Relaxed structures from a DFT study of these cases:
- an N vacancy with added 2 H near the interface of Al2O3 on Al0.25Ga0.75N(0001)
- an N vacancy near the interface of Al2O3 on Al0.25Ga0.75N(0001)

They can include metastable forms and reference structures, such as a clean host or a free molecule. Learned potentials proposed many of the starting structures, and made any amorphous part.

A periodic cell (Al71Ga56H6N74O79, charge +1), relaxed in r2SCAN:
286
Lattice="11.4785 0 0 -0.4415 11.47 0 -0.3357 -0.4538 23.5157" pbc="T T T"
N 3.497 0.886 0.018
N 5.584 3.175 0.019
N 8.731 2.399 0.136
N 2.525 3.994 0.115
N 10.958 4.79 0.138
N 7.85 5.493 0.05
N 0.8 10.091 0.053
N 0.363 1.677 0.189
N 4.722 6.29 0.169
N 6.93 8.594 0.173
N 3.954 9.333 0.244
N 6.545 0.161 0.302
N 1.743 7.074 0.264
N 10.052 7.84 0.313
N 9.121 10.921 0.312
Al 5.186 1.452 0.719
Ga 2.185 2.175 0.726
Ga 7.359 3.715 0.677
Ga 4.326 4.466 0.744
Ga 10.484 2.992 0.754
Ga 1.233 5.252 0.817
Ga 9.577 6.001 0.814
Ga 6.544 6.762 0.765
Al 3.497 7.568 0.827
Ga 0.366 8.345 0.843
Al 5.675 9.83 0.848
Ga 2.568 10.617 0.756
Ga 10.961 11.335 0.802
Al 8.295 0.717 0.867
Ga 8.678 9.09 0.889
N 8.269 0.664 2.74
N 5.196 1.373 2.657
N 2.172 2.147 2.692
N 10.538 2.947 2.701
N 7.425 3.708 2.665
N 4.329 4.473 2.699
N 6.542 6.773 2.717
N 3.416 7.534 2.714
N 5.682 9.864 2.728
N 2.569 10.644 2.71
N 10.97 11.35 2.741
N 1.258 5.281 2.759
N 9.632 5.993 2.758
N 0.415 8.282 2.782
N 8.747 9.069 2.803
Al 6.536 0.152 3.307
Al 3.465 0.907 3.316
Ga 8.758 2.453 3.343
Ga 5.662 3.185 3.285
Ga 2.569 3.951 3.336
Ga 7.853 5.48 3.347
Ga 4.772 6.26 3.337
Ga 3.891 9.336 3.326
Ga 0.388 1.674 3.353
Ga 10.97 4.722 3.381
Al 1.704 7.02 3.369
Ga 10.092 7.784 3.376
Ga 6.977 8.55 3.389
Ga 0.827 10.089 3.387
Ga 9.188 10.867 3.381
N 6.584 0.117 5.196
N 3.45 0.854 5.228
N 5.688 3.201 5.233
N 0.353 1.682 5.311
N 8.824 2.437 5.3
N 2.575 3.931 5.287
N 10.962 4.665 5.34
N 7.851 5.504 5.298
N 4.828 6.272 5.295
N 1.697 6.99 5.267
N 10.072 7.796 5.327
N 7.032 8.51 5.34
N 3.876 9.339 5.276
N 0.861 10.084 5.333
N 9.217 10.794 5.332
Ga 5.25 1.396 5.793
Ga 8.337 0.638 5.899
Ga 2.144 2.142 5.938
Al 10.545 2.915 5.949
Ga 7.458 3.694 5.897
Ga 4.348 4.463 5.873
Ga 9.642 5.984 5.918
Al 6.566 6.754 5.894
Ga 3.461 7.533 5.9
Ga 0.384 8.281 5.929
Al 8.775 9.042 5.919
Ga 5.674 9.813 5.875
Al 2.593 10.586 5.89
Ga 1.259 5.207 5.952
Ga -0.491 11.349 5.953
N 5.322 1.407 7.701
N 4.299 4.431 7.82
N 6.576 6.732 7.784
N 8.804 9.042 7.819
N 5.637 9.793 7.826
N 2.622 10.534 7.794
N -0.004 -0.102 7.915
N 8.368 0.648 7.86
N 2.137 2.135 7.926
N 10.551 2.846 7.863
N 7.5 3.649 7.856
N 1.298 5.155 7.931
N 9.661 5.959 7.866
N 3.47 7.555 7.854
N 0.394 8.256 7.884
Ga 6.596 0.103 8.407
Ga 3.563 0.854 8.407
Ga 5.686 3.194 8.367
Ga 4.794 6.234 8.397
Ga 7.017 8.535 8.412
Al 3.909 9.3 8.433
Al 8.8 2.39 8.465
Al 2.608 3.881 8.512
Ga 10.951 4.661 8.507
Ga 7.888 5.458 8.47
Ga 1.721 6.983 8.509
Ga 10.103 7.736 8.503
Ga 0.851 10.042 8.495
Ga 9.255 10.827 8.497
Al 0.394 1.634 8.565
N 5.567 3.134 10.341
N 4.795 6.197 10.315
N 6.994 8.582 10.349
N 3.9 9.335 10.346
N 6.503 0.091 10.388
Ga 4.931 1.289 10.418
N 8.778 2.398 10.364
N 2.651 3.87 10.423
N 7.833 5.42 10.43
N 0.302 1.641 10.501
N 10.898 4.635 10.477
N 1.72 6.963 10.491
N 10.101 7.694 10.463
N 0.901 10.012 10.487
N 9.258 10.822 10.451
Ga 7.363 3.592 10.921
Ga 1.26 5.114 10.918
Ga 6.535 6.757 10.946
Al 5.667 9.798 10.921
Al 4.369 4.467 10.955
Ga 3.524 7.492 10.998
Ga 8.788 9.045 10.981
Al 2.612 10.564 10.956
Ga 8.29 0.61 11.054
Al 10.469 2.882 11.055
Ga 0.377 8.198 11.145
Ga -0.008 -0.189 11.173
Ga 9.568 5.928 11.169
Ga 2.135 2.028 11.283
H 3.233 0.41 12.582
H 8.29 0.599 12.595
O 4.728 4.753 12.69
O 6.668 7.188 12.727
O 5.511 9.701 12.68
O 7.238 3.32 12.788
O 1.05 5.086 12.755
O 3.876 7.342 12.811
O 9.09 8.949 12.822
O 2.977 10.899 12.764
O 10.333 3.021 12.893
O 9.1 6.076 13.04
O -0.143 10.763 13.01
O 1.699 2.584 13.065
O 0.233 7.938 13.094
O 4.415 2.217 13.346
Al 8.203 7.613 13.549
Al 8.713 2.881 13.723
Al 5.611 3.528 13.668
Al 0.406 3.666 13.736
Al 5.36 8.07 13.663
H 4.814 1.427 13.778
Al 0.768 6.425 13.843
Al 4.45 10.536 13.767
Al 3.908 5.862 13.933
Al 10.572 9.248 13.934
Al 1.37 -0.116 14.393
Al 2.811 2.622 14.466
O 8.537 1.35 14.649
O 5.457 0.411 14.73
O -0.348 5.221 14.731
O 2.306 6.284 14.724
O 6.973 8.51 14.729
Al 9.3 5.681 14.839
O 4.312 9.215 14.845
O 3.951 4.115 14.918
O 5.104 6.7 14.937
O 0.168 0.974 15.038
O 9.639 7.588 15.012
O 2.849 0.842 15.088
O 8.918 3.943 15.07
O 9.411 10.235 15.09
O 6.463 2.998 15.181
O 0.703 9.798 15.212
Al 9.959 0.496 15.349
O 1.268 3.263 15.375
Al 6.924 1.162 15.451
O 7.516 5.876 15.537
Al 7.942 9.562 15.813
Al 6.487 7.237 16.029
Al 7.416 4.191 16.216
Al 4.346 0.794 16.334
O 7.211 11.054 16.371
Al -0.206 4.96 16.527
Al 2.291 6.471 16.477
Al 4.017 9.05 16.543
Al 0.501 1.987 16.562
Al 4.321 4.093 16.654
O 2.477 8.204 16.742
Al 0.952 9.199 16.837
O 10.217 1.302 16.867
O 9.676 5.758 16.852
Al 9.621 7.557 16.928
O 6.016 1.307 17.02
O 3.767 2.425 17.025
O 0.656 6.366 16.95
O 7.951 8.217 16.977
O 5.278 7.96 17.224
O 3.878 10.689 17.236
O 5.905 4.567 17.313
O 10.755 8.878 17.331
O -0.202 3.463 17.441
O 3.198 5.274 17.391
O 8.43 3.773 17.681
Al 7.085 0.304 17.92
O 1.468 1.358 17.966
Al 9.486 2.428 17.976
O 1.549 9.867 18.413
Al 9.025 5.322 18.597
O 8.377 1.155 18.671
Al 3.255 2.301 18.759
O 9.687 7.186 18.883
Al 5.044 7.615 18.958
Al 10.236 9.259 19.023
Al 1.491 -0.022 19.125
O 5.838 10.703 19.055
O 2.07 3.631 19.179
Al 5.863 4.601 19.156
O 3.715 8.762 19.249
O 8.634 10.086 19.181
Al 4.021 10.602 19.196
O -0.664 10.979 19.221
Al 0.248 3.406 19.309
Al 2.884 5.273 19.291
O 3.378 0.59 19.404
O 10.492 2.136 19.44
O 10.658 4.905 19.37
O 4.617 5.967 19.392
O 1.661 6.607 19.396
Al 9.791 0.434 19.537
O 4.75 3.215 19.501
Al 1.926 8.406 19.548
O 7.52 5.169 19.614
Al -0.201 6.617 19.689
Al 7.071 9.637 19.714
O 6.492 8.032 19.79
O 0.103 8.465 19.96
O 1.573 -0.298 21.027
O 6.709 2.021 21.194
O 0.519 3.552 21.19
O 3.008 5.049 21.186
O 3.948 10.568 21.163
O 9.279 0.552 21.273
O 3.389 2.218 21.428
Al 5.21 2.846 21.434
O 5.78 4.677 21.379
O 10.781 6.271 21.433
O 2.038 8.627 21.353
O 8.942 3.784 21.46
Al 7.59 5.062 21.538
O 7.206 9.709 21.482
Al 3.165 0.404 21.578
O 8.004 6.863 21.605
O 4.813 7.593 21.585
O 9.991 9.21 21.589
Al 0.462 9.549 21.632
Al 6.617 8.014 21.749
Al 8.325 2.055 21.762
Al 2.212 3.56 21.758
Al 10.587 4.465 21.774
Al 4.456 5.836 21.811
Al 3.664 8.955 21.9
Al 9.617 7.468 22.007
Al 8.729 10.417 22.011
H 0.021 1.196 22.683
H 6.244 -0.313 22.792
H 1.373 6.632 22.759

A periodic cell (Al71Ga56H6N74O79, charge +1), relaxed in r2SCAN:
286
Lattice="11.4785 0 0 -0.4415 11.47 0 -0.3357 -0.4538 23.5157" pbc="T T T"
N 3.486 0.874 0.02
N 5.57 3.165 0.034
N 2.525 3.987 0.132
N 10.936 4.788 0.13
N 7.83 5.484 0.066
N 0.791 10.078 0.065
N 0.35 1.671 0.198
N 8.714 2.392 0.155
N 4.702 6.276 0.216
N 6.913 8.579 0.186
N 6.534 0.151 0.314
N 1.729 7.067 0.283
N 10.027 7.837 0.339
N 3.945 9.316 0.259
N 9.107 10.908 0.338
Al 5.173 1.444 0.728
Ga 2.175 2.165 0.73
Ga 7.342 3.708 0.693
Ga 10.469 2.993 0.755
Ga 4.317 4.447 0.777
Ga 1.213 5.24 0.814
Ga 9.557 5.99 0.82
Ga 6.533 6.751 0.786
Ga 2.56 10.608 0.763
Ga 10.95 11.329 0.812
Al 8.28 0.711 0.883
Al 3.479 7.56 0.852
Ga 0.347 8.336 0.855
Ga 8.656 9.082 0.91
Al 5.663 9.824 0.862
N 5.176 1.373 2.668
N 2.158 2.146 2.699
N 10.521 2.949 2.706
N 7.402 3.707 2.686
N 4.317 4.465 2.729
N 6.527 6.776 2.735
N 3.4 7.536 2.735
N 5.667 9.871 2.745
N 2.556 10.647 2.72
N 8.247 0.668 2.756
N 1.243 5.278 2.761
N 9.613 5.993 2.768
N 0.397 8.285 2.793
N 8.728 9.073 2.819
N 10.954 11.354 2.752
Al 6.513 0.164 3.329
Al 3.449 0.91 3.331
Ga 5.645 3.173 3.317
Ga 2.551 3.948 3.349
Ga 4.758 6.257 3.346
Ga 3.875 9.341 3.339
Ga 0.374 1.68 3.358
Ga 8.742 2.457 3.353
Ga 10.953 4.725 3.381
Ga 7.835 5.48 3.36
Al 1.685 7.018 3.37
Ga 10.071 7.786 3.378
Ga 6.959 8.555 3.4
Ga 0.813 10.094 3.393
Ga 9.168 10.874 3.388
N 6.549 0.152 5.222
N 3.427 0.864 5.245
N 0.34 1.7 5.319
N 8.805 2.452 5.312
N 5.665 3.19 5.272
N 2.558 3.935 5.303
N 10.942 4.679 5.341
N 7.829 5.515 5.312
N 4.816 6.276 5.3
N 1.678 6.997 5.264
N 10.05 7.81 5.327
N 7.015 8.526 5.346
N 3.863 9.351 5.291
N 0.844 10.099 5.342
N 9.191 10.813 5.339
Ga -0.073 -0.101 5.945
Ga 8.309 0.657 5.915
Ga 5.202 1.4 5.873
Al 10.527 2.932 5.949
Ga 7.436 3.705 5.912
Ga 4.333 4.471 5.885
Ga 1.24 5.215 5.948
Ga 9.623 5.998 5.915
Al 6.548 6.774 5.901
Ga 3.446 7.534 5.882
Ga 0.364 8.29 5.913
Al 8.757 9.06 5.92
Ga 5.668 9.84 5.874
Al 2.578 10.602 5.905
Ga 2.132 2.147 5.967
N 5.226 1.412 7.808
N 4.286 4.449 7.829
N 6.558 6.774 7.792
N 3.461 7.55 7.83
N 8.79 9.074 7.82
N 5.646 9.841 7.813
N 2.613 10.536 7.81
N -0.03 -0.068 7.904
N 8.328 0.68 7.878
N 10.531 2.877 7.862
N 7.471 3.673 7.87
N 1.275 5.178 7.927
N 9.64 5.986 7.862
N 0.372 8.27 7.863
N 2.123 2.156 7.961
Ga 5.657 3.203 8.408
Ga 4.786 6.243 8.398
Ga 7.002 8.584 8.42
Al 3.938 9.29 8.364
Ga 6.549 0.153 8.465
Al 8.781 2.422 8.464
Al 2.594 3.916 8.503
Ga 10.928 4.692 8.501
Ga 7.865 5.495 8.461
Ga 1.705 7.008 8.479
Ga 10.084 7.764 8.492
Ga 0.816 10.059 8.45
Ga 9.23 10.864 8.491
Ga 3.514 0.853 8.575
Al 0.369 1.666 8.554
N 3.985 9.292 10.246
N 4.797 6.223 10.326
N 6.495 0.165 10.43
N 8.786 2.449 10.356
N 5.595 3.234 10.354
N 2.643 3.946 10.417
N 7.827 5.511 10.418
N 6.989 8.666 10.36
N 0.903 10.048 10.43
N 9.267 10.873 10.448
N 0.3 1.685 10.501
N 10.879 4.692 10.476
N 1.713 7.011 10.461
N 10.098 7.752 10.45
Al 2.688 10.507 10.68
Ga 5.094 1.452 10.898
Ga 7.403 3.685 10.9
Ga 1.238 5.174 10.885
Ga 6.522 6.841 10.942
Ga 3.525 7.536 10.923
Al 4.371 4.518 10.98
Ga 8.787 9.1 10.971
Al 5.656 9.873 10.978
Ga 8.31 0.664 11.065
Al 10.464 2.937 11.058
Ga 0.379 8.255 11.107
Ga 0.008 -0.169 11.16
Ga 2.144 2.094 11.167
Ga 9.551 6.003 11.165
H 2.975 0.395 12.278
O 2.997 10.935 12.378
H 8.307 0.653 12.601
O 7.311 3.401 12.747
O 1.106 5.088 12.727
O 6.562 7.351 12.711
O 3.849 7.513 12.746
O 5.408 9.932 12.731
O 4.807 1.953 12.797
O 4.694 4.743 12.764
O 9.057 8.994 12.814
O 10.336 3.09 12.89
O 8.985 6.16 13.011
O 0.238 7.957 13.037
O -0.155 10.736 13.007
O 1.567 2.573 13.448
Al 8.111 7.691 13.52
Al 5.678 3.364 13.609
Al 5.298 8.336 13.668
Al 3.306 2.123 13.833
Al 8.714 2.927 13.763
Al 0.273 3.882 13.806
Al 3.98 6.075 13.77
Al 0.854 6.485 13.78
Al 4.212 10.842 13.789
Al 10.526 9.179 13.946
H 1.052 1.883 13.964
Al 0.956 11.132 14.377
O 3.015 0.484 14.581
O 8.67 1.349 14.631
O -0.389 5.479 14.611
O 2.405 6.194 14.65
O 6.948 8.602 14.743
O 4.123 3.41 14.811
Al 9.286 5.782 14.801
O 4.186 9.379 14.805
O 5.513 0.468 14.909
O 5.075 6.83 14.899
O 9.573 7.669 15.005
O 0.373 0.905 15.111
O 6.691 2.948 15.089
O 9.016 4.026 15.068
O 9.471 10.258 15.103
O 0.689 9.614 15.2
Al 10.078 0.51 15.337
Al 7.06 1.151 15.471
O 0.616 3.471 15.521
O 7.495 5.897 15.546
Al 8.003 9.573 15.829
Al 6.481 7.283 16
Al 7.475 4.183 16.201
Al -0.202 4.837 16.441
Al 2.344 6.354 16.422
O 7.305 11.065 16.414
Al 4.657 0.764 16.499
Al 4.309 3.826 16.547
Al 4.01 9.055 16.505
Al 0.455 2.044 16.668
O 2.523 8.105 16.723
O 10.246 1.35 16.848
Al 0.958 9.041 16.84
O 9.703 5.751 16.862
O 0.706 6.253 16.874
Al 9.599 7.528 16.954
O 7.947 8.221 16.988
O 6.226 1.391 17.115
O 3.786 2.209 17.107
O 5.881 4.41 17.205
O 5.285 7.985 17.203
O 3.212 5.065 17.25
O 10.755 8.817 17.348
O 3.961 10.664 17.305
O -0.269 3.483 17.674
O 8.456 3.75 17.691
Al 7.216 0.286 17.982
O 1.472 1.335 17.999
Al 9.564 2.442 18.056
O 1.558 9.794 18.377
Al 9.027 5.296 18.615
O 8.477 1.149 18.737
Al 3.237 2.233 18.821
O 9.684 7.157 18.915
Al 5.046 7.587 18.927
Al 5.847 4.545 19.037
Al 10.243 9.221 19.037
Al 1.51 -0.087 19.11
O 5.893 10.703 19.09
O 2.074 3.59 19.218
O 8.648 10.054 19.204
Al 4.077 10.561 19.25
O -0.646 10.931 19.214
Al 2.901 5.213 19.261
O 4.611 5.921 19.255
O 3.729 8.73 19.28
Al 0.247 3.4 19.42
O 1.662 6.557 19.365
O 3.381 0.518 19.45
O 4.75 3.187 19.504
Al 9.846 0.407 19.614
O 10.551 2.076 19.554
O 10.585 4.88 19.562
O 7.472 5.141 19.582
Al 1.941 8.36 19.555
Al -0.207 6.598 19.741
Al 7.09 9.589 19.73
O 6.478 7.997 19.793
O 0.116 8.436 19.973
O 1.579 -0.352 21.027
O 6.695 1.993 21.208
O 3.029 5.036 21.176
O 3.972 10.528 21.195
O 9.273 0.519 21.323
O 0.533 3.566 21.254
O 3.383 2.197 21.42
Al 5.207 2.842 21.431
O 5.756 4.667 21.417
O 2.042 8.579 21.364
O 8.906 3.77 21.477
Al 7.554 5.037 21.53
O 10.818 6.312 21.502
O 7.211 9.66 21.498
Al 3.166 0.37 21.574
O 8.002 6.831 21.605
O 4.808 7.542 21.596
O 9.99 9.194 21.603
Al 0.465 9.512 21.644
Al 10.56 4.486 21.744
Al 8.31 2.036 21.779
Al 2.229 3.555 21.777
Al 6.607 7.974 21.76
Al 4.446 5.803 21.876
Al 3.665 8.913 21.915
Al 9.602 7.461 22.035
Al 8.719 10.385 22.042
H 0.007 1.192 22.692
H 6.228 -0.321 22.804
H 1.355 6.634 22.778

A periodic cell (Al71Ga56H6N74O79, charge +1), relaxed in r2SCAN:
286
Lattice="11.4785 0 0 -0.4415 11.47 0 -0.3357 -0.4538 23.5157" pbc="T T T"
N 3.497 0.882 0.006
N 5.58 3.176 0.026
N 8.731 2.396 0.147
N 2.534 3.995 0.115
N 10.953 4.793 0.114
N 7.848 5.494 0.062
N 0.803 10.085 0.058
N 0.362 1.676 0.189
N 4.713 6.29 0.202
N 6.925 8.587 0.178
N 6.544 0.159 0.303
N 1.741 7.078 0.275
N 10.045 7.842 0.33
N 3.951 9.325 0.251
N 9.12 10.912 0.33
Al 5.183 1.452 0.713
Ga 2.186 2.175 0.716
Ga 10.486 3.001 0.743
Ga 7.358 3.717 0.677
Ga 4.324 4.462 0.758
Ga 1.226 5.251 0.799
Ga 9.577 5.997 0.809
Ga 6.543 6.759 0.774
Al 3.49 7.57 0.846
Al 5.671 9.831 0.849
Ga 2.569 10.619 0.755
Ga 10.963 11.336 0.804
Al 8.293 0.716 0.869
Ga 0.361 8.347 0.851
Ga 8.67 9.086 0.9
N 8.261 0.677 2.742
N 5.188 1.387 2.653
N 2.168 2.161 2.688
N 10.535 2.963 2.697
N 7.415 3.724 2.667
N 4.324 4.485 2.711
N 1.254 5.298 2.749
N 6.536 6.79 2.724
N 3.409 7.554 2.732
N 5.673 9.88 2.733
N 2.566 10.662 2.712
N 10.968 11.364 2.747
N 9.628 6.011 2.758
N 0.41 8.303 2.791
N 8.74 9.084 2.813
Al 6.524 0.173 3.307
Al 3.46 0.925 3.317
Ga 0.385 1.691 3.348
Ga 8.75 2.47 3.328
Ga 5.655 3.194 3.289
Ga 2.559 3.966 3.332
Ga 7.848 5.498 3.343
Ga 4.766 6.274 3.336
Ga 3.882 9.359 3.34
Ga 10.967 4.743 3.366
Al 1.694 7.037 3.369
Ga 10.088 7.802 3.375
Ga 6.967 8.568 3.389
Ga 0.829 10.11 3.396
Ga 9.181 10.886 3.378
N 6.563 0.159 5.195
N 3.441 0.886 5.231
N 5.675 3.221 5.238
N 0.345 1.712 5.312
N 8.808 2.47 5.283
N 2.563 3.959 5.287
N 10.953 4.705 5.325
N 7.841 5.542 5.296
N 4.82 6.3 5.293
N 1.682 7.022 5.268
N 10.071 7.834 5.328
N 7.021 8.543 5.338
N 3.865 9.378 5.298
N 0.866 10.122 5.35
N 9.204 10.828 5.333
Ga 5.228 1.425 5.826
Ga -0.06 -0.094 5.949
Ga 8.316 0.676 5.886
Ga 2.143 2.168 5.94
Al 10.526 2.958 5.911
Ga 7.444 3.73 5.881
Ga 4.339 4.491 5.864
Ga 1.248 5.239 5.941
Ga 9.634 6.023 5.903
Al 6.555 6.792 5.89
Ga 3.451 7.559 5.883
Ga 0.381 8.323 5.938
Al 8.765 9.074 5.906
Ga 5.675 9.856 5.87
Al 2.591 10.638 5.929
N 5.283 1.451 7.737
N 8.332 0.7 7.847
N 10.515 2.918 7.812
N 7.481 3.706 7.834
N 4.286 4.469 7.809
N 6.558 6.787 7.784
N 3.459 7.585 7.833
N 8.79 9.081 7.807
N 5.647 9.852 7.816
N -0.026 -0.065 7.919
N 2.119 2.181 7.93
N 1.284 5.203 7.931
N 9.652 6.019 7.852
N 0.396 8.324 7.901
N 2.64 10.615 7.853
Ga 6.555 0.171 8.44
Al 8.775 2.447 8.425
Ga 5.676 3.233 8.378
Ga 7.877 5.513 8.444
Ga 4.78 6.263 8.383
Ga 7.006 8.592 8.411
Al 3.926 9.332 8.37
Ga 9.209 10.87 8.448
Al 0.345 1.706 8.469
Al 2.599 3.928 8.476
Ga 10.93 4.717 8.482
Ga 1.71 7.034 8.496
Ga 10.098 7.793 8.493
Ga 0.879 10.112 8.543
Ga 3.579 0.937 8.563
N 8.758 2.466 10.314
N 5.616 3.249 10.321
N 4.777 6.211 10.309
N 4.025 9.236 10.264
N 6.466 0.168 10.415
N 0.21 1.754 10.375
N 2.643 3.883 10.408
N 7.832 5.512 10.403
N 6.989 8.65 10.357
N 9.14 10.868 10.418
N 10.875 4.712 10.465
N 1.702 7.003 10.491
N 10.084 7.752 10.455
N 0.803 10.078 10.528
H 3.279 9.855 10.574
Ga 4.97 1.453 10.718
Ga 7.387 3.692 10.887
Ga 1.242 5.146 10.887
Ga 6.51 6.82 10.911
Ga 11.284 -0.049 10.984
Ga 8.229 0.709 11.038
Ga 2.107 2.034 10.983
Al 10.419 2.969 11.012
Al 4.382 4.491 10.96
Ga 3.515 7.495 10.973
Ga 8.78 9.082 11
Al 5.682 9.874 10.96
Ga 0.35 8.25 11.137
Ga 9.545 6.002 11.157
Al 1.717 11.13 11.792
H 8.335 0.704 12.573
O 7.295 3.329 12.724
O 4.729 4.734 12.719
O 1.136 5.02 12.73
O 6.59 7.293 12.686
O 5.404 9.83 12.698
O 0.646 -0.173 12.81
O 4.575 2.034 12.778
O 3.863 7.425 12.785
O 10.337 3.02 12.855
O 9.131 8.946 12.855
O 9.012 6.121 13.02
O 0.236 7.916 13.09
H 1.1 1.657 13.219
O 1.63 2.49 13.207
O 2.658 10.699 13.183
Al 8.123 7.63 13.502
Al 5.642 3.336 13.557
Al 8.702 2.83 13.736
Al 5.329 8.201 13.68
Al 0.295 3.767 13.771
Al 3.982 5.962 13.81
Al 0.858 6.406 13.792
Al 4.309 10.645 13.82
Al 3.274 2.199 14.025
Al 10.507 8.945 14.169
Al 1.161 11.183 14.444
O 8.633 1.266 14.633
O -0.385 5.365 14.589
O 2.402 6.157 14.667
O 6.991 8.505 14.731
O 5.459 0.435 14.809
O 4.08 3.587 14.84
Al 9.295 5.686 14.815
O 5.115 6.71 14.903
O 4.356 9.255 14.888
O 8.996 3.931 15.043
O 2.956 0.832 15.137
O 6.627 2.91 15.06
O 9.649 7.569 15.051
O 0.642 9.61 15.147
O 9.444 10.172 15.121
O 0.346 0.758 15.182
Al 10.068 0.434 15.353
Al 6.983 1.096 15.436
O 0.709 3.376 15.463
O 7.527 5.837 15.526
Al 7.96 9.521 15.856
Al 6.495 7.198 16.016
Al 7.455 4.124 16.178
Al 4.445 0.786 16.389
Al -0.157 4.761 16.403
Al 2.334 6.369 16.431
O 7.232 11.004 16.401
Al 0.47 1.947 16.623
Al 4.311 3.891 16.594
Al 4.036 9.026 16.57
O 2.5 8.124 16.698
O 10.214 1.309 16.841
O 9.723 5.671 16.841
O 0.694 6.213 16.84
Al 0.95 9.074 16.821
O 6.115 1.337 17.035
Al 9.625 7.452 16.988
O 7.962 8.145 16.982
O 3.799 2.307 17.18
O 5.899 4.439 17.224
O 5.296 7.916 17.22
O 3.223 5.132 17.302
O 10.76 8.789 17.334
O 3.917 10.665 17.281
O -0.252 3.427 17.62
O 8.433 3.71 17.677
Al 7.127 0.289 17.938
O 1.443 1.331 18.023
Al 9.537 2.402 18.022
O 1.541 9.805 18.37
Al 9.048 5.236 18.595
O 8.425 1.11 18.696
Al 3.297 2.262 18.88
O 9.699 7.1 18.882
Al 5.055 7.572 18.952
Al 10.253 9.226 19.02
Al 1.498 -0.076 19.116
Al 5.878 4.548 19.061
O 5.866 10.69 19.074
O 2.094 3.595 19.234
O 3.72 8.721 19.234
O 8.648 10.025 19.188
Al 4.055 10.563 19.217
O -0.659 10.929 19.213
Al 2.901 5.229 19.262
O 4.629 5.911 19.306
O 1.659 6.562 19.346
Al 0.258 3.343 19.377
O 3.381 0.524 19.455
O 10.501 2.067 19.527
O 4.802 3.187 19.549
O 10.617 4.84 19.535
Al 1.929 8.363 19.54
Al 9.809 0.388 19.58
O 7.506 5.127 19.588
Al -0.201 6.571 19.721
Al 7.081 9.605 19.726
O 6.489 8.005 19.798
O 0.105 8.423 19.958
O 1.576 -0.349 21.022
O 6.708 1.982 21.222
O 0.532 3.512 21.234
O 3.022 5.049 21.18
O 3.966 10.519 21.176
O 9.271 0.511 21.303
O 2.04 8.58 21.347
O 3.391 2.199 21.404
Al 5.231 2.848 21.442
O 5.78 4.678 21.429
O 8.918 3.766 21.474
Al 7.577 5.044 21.532
O 10.818 6.292 21.477
O 7.215 9.673 21.493
Al 3.173 0.371 21.555
O 8.014 6.84 21.6
O 4.811 7.556 21.582
O 10.001 9.192 21.601
Al 0.465 9.516 21.638
Al 10.577 4.463 21.718
Al 8.328 2.032 21.77
Al 2.228 3.554 21.753
Al 6.617 7.984 21.753
Al 4.455 5.811 21.855
Al 3.662 8.916 21.909
Al 9.619 7.456 22.025
Al 8.729 10.384 22.034
H 0.02 1.198 22.683
H 6.241 -0.313 22.793
H 1.37 6.647 22.77
